When one CH4 molecule in low-density amorphous SiO₂ (most stable site in a single supercell, center 3.45 Å from the nearest unperturbed host atom, shortest guest–host distance d(H–O) = 2.72 Å, static) is calculated with r²SCAN+rVV10 (remark: the glass is a bond-switching model), the harmonic wavenumber ν̃ of the highest-frequency guest mode in a rigid glass matrix is 3140 cm-1, the 2nd highest harmonic eigenfrequency of the guest with the glass immobilised is 3130 cm-1, the 3rd highest guest harmonic frequency in the frozen-host approximation is 3120 cm-1, the 4th highest harmonic frequency of the guest (host atoms fixed) is 3010 cm-1, the 5th highest harmonic frequency of the guest (host atoms fixed) is 1540 cm-1 and the 6th highest harmonic frequency of the guest (host atoms fixed) is 1540 cm-1.

We ran r²SCAN+rVV10 on one Ne atom in porous organosilicate glass (SiCOH) with a CH3:Si ratio of 2:3 (Si₂₇C₁₈O₄₅H₅₄ model) (transition state at a single cell's bottleneck: centre to nearest atom of the empty glass 2.93 Å, shortest guest–glass separation Ne···H 2.93 Å) (remark: the glass is a bond-switching model; what the saddle joins is unconfirmed; a lower path may be missing) and found that its harmonic wavenumber ν̃ of the highest-frequency guest mode in a rigid glass matrix is 30 cm-1.